Computed values

Formula	System	Method	Remark	Zn-O internuclear distance across the new bond in the optimized product structure [Å]
hydroxylated rutile SnO2(110) with terminal OH at 4.7 nm⁻² and bridging OH at 4.7 nm⁻²	reaction O-H* + O-ZnEt* → (O)2Zn* + C2H6 (later ligand exchange; following O-H* + ZnEt2 → O-ZnEt* + C2H6; the grafted Zn is bonded to one O and one OH of the surface), lateral cell area of 1.29 nm²	r2SCAN+rVV10	sensitive to the slab's thickness	2.15